formula; space group; system; theory; average net Bader charge of 2 lanthanum atoms at a distance of 3.6 Å from the defect centre [e]; Bader charge on a single O atom at 4.1 Å from the defect centre [e]; Bader charge on a single O atom at 4.4 Å from the defect centre [e]; Bader charge on a single O atom at 5.0 Å from the defect centre [e]; Bader charge on a single O atom at 5.2 Å from the defect centre [e]
hexagonal La2O3; P-3m1; Ge on La's site next to Y on La's site, charge +1; DFT (r2SCAN); 2.12; -1.45; -1.40; -1.36; -1.40